Computed values

Calculations on V3Zn3N (#227) with DFT-r2SCAN yield a lowest antisite pair formation energy of 2.69 eV.
With DFT-r2SCAN, we obtain for Sr3Ir2Sn2 (#57) a lowest antisite pair formation energy of 1.29 eV.
With DFT-r2SCAN, we obtain for YCu4Si2 (Cmmm) (elements: metals) a lowest antisite pair formation energy of 0.67 eV.
With DFT-r2SCAN, we obtain for NiRhGa (#12) a lowest antisite pair formation energy of -0.02 eV.
Calculations on GdAg3Se3 (#148) with DFT-r2SCAN yield a lowest antisite pair formation energy of 1.50 eV.
With DFT-r2SCAN, we obtain for CdSiP2 chalcopyrite a lowest antisite pair formation energy of 2.14 eV.
Calculations on Mn8Co (#139) with DFT-r2SCAN yield a lowest antisite pair formation energy of -0.02 eV.
Calculations on orthorhombic Bi2SiO5 (#36) with DFT-r2SCAN yield a lowest antisite pair formation energy of 2.32 eV.
Calculations on chalcopyrite BeSnAs2 (#122) with DFT-r2SCAN yield a lowest antisite pair formation energy of 0.96 eV.
Calculations on CdSnSbAs (Cc) with r2SCAN+rVV10 yield a lowest antisite pair formation energy of 0.06 eV.
With r2SCAN+U, we obtain for tephroite (Mn2SiO4) a lowest antisite pair formation energy of 3.11 eV.
With DFT-r2SCAN, we obtain for MgAuSb (#216) a lowest antisite pair formation energy of 1.77 eV.
Calculations on Cu2InBS4 (#82) with DFT-r2SCAN yield a lowest antisite pair formation energy of 0.93 eV.
Calculations on MnVTe3 (P21/m) with r2SCAN+rVV10 yield a lowest antisite pair formation energy of 0.11 eV.
With DFT-r2SCAN, we obtain for MnFeAs (#189) a lowest antisite pair formation energy of 0.38 eV.
Calculations on L12 ScAl3 with DFT-r2SCAN yield a lowest antisite pair formation energy of 3.08 eV.
With DFT-HSE06, we obtain for chalcopyrite MgSnAs2 a lowest antisite pair formation energy of 0.82 eV.
With DFT-r2SCAN, we obtain for La2Pt6Si (#164) a lowest antisite pair formation energy of 1.06 eV.
Calculations on Co6Ga19 (#12) with DFT-r2SCAN (remark: another defect is cheaper) yield a lowest antisite pair formation energy of 0.86 eV.
With r2SCAN+rVV10, we obtain for Ag3Sb4Te8 (#12) a lowest antisite pair formation energy of -0.46 eV.
With DFT-r2SCAN, we obtain for Ti2SiN (P63/mmc) a lowest antisite pair formation energy of 3.86 eV.
Calculations on Zr6CoSn2 (#189) with DFT-r2SCAN yield a lowest antisite pair formation energy of 1.17 eV.
Calculations on HgSb2 (#164) with r2SCAN+rVV10 yield a lowest antisite pair formation energy of 0.42 eV.
With DFT-r2SCAN, we obtain for Fe11Si5 (#221) a lowest antisite pair formation energy of -0.74 eV.